tetragonal Rb₂NiCl₅ (rubidium nickel chloride) [I4mm] by DFT (LDA) (remark: doubtful: the k-points may have missed a band edge, or a crossing of bands) → calculated band gap 0.32 eV